Calculated properties

r2SCAN predicts that an O atom (bonded to 2 Ga and 2 Zn; 3.37 Å from the defect) at interstitial H (charge -1; as a hydroxyl; nearest metals Zn at 2.4 Å, Zn at 2.4 Å, Ga at 2.7 Å, In at 3.0 Å and Zn at 3.4 Å) in InGaZnO4 (amorphous, low density, 5.24 g/cm³) (remark: such values missed their lab check; a learned potential made the glass; metals trap two of the electrons, and in HSE06 such forms are almost never as stable as charge +1; includes a lasting rearrangement of the glass) has a quadrupole coupling C_Q of ¹⁷O of -2.96 MHz and a field-gradient asymmetry η of 0.11.